Computed values

monoclinic (P21/c) HfO2 with Cr on 12.5% of the cation sites and compensating vacancies on 3.12% of the O sites, stress-free, one quasi-random Hf28Cr4O62 cell / r²SCAN+rVV10 / effective coordination number of Cr 5.5 / mean interatomic distance from Cr to its bonded neighbors 1.997 Å / effective coordination number of Hf 6.5 / mean interatomic distance from Hf to its bonded neighbors 2.115 Å / effective coordination number of O 3.3 / mean interatomic distance from O to its bonded neighbors 2.102 Å
amorphous In-Ga-Zn oxide (In:Ga:Zn = 10:1:1), O atom (bonded to 4 In at 2.16 to 2.27 Å), defect-free, quenched sample 3 / r²SCAN with semicore states (remark: such values missed their lab check; a learned potential made the glass) / ¹⁷O NMR quadrupolar coupling parameter C_Q -2.14 MHz
*SiCl2 → *SiCl + *Cl over Ru(0001) / r²SCAN+rVV10//rev-vdW-DF2 (remark: not checked against measurements) / surface reaction energy ΔE, each adsorbate in its own cell -0.92 eV
gas-phase dissociative electron attachment e⁻ + Ti(NHMe)4 → Ti(NHMe)3 + NHMe⁻ / r²SCAN-D4//ωB97X-D3(BJ) (remark: not checked against measurements) / 0 K thermochemical threshold energy 3.19 eV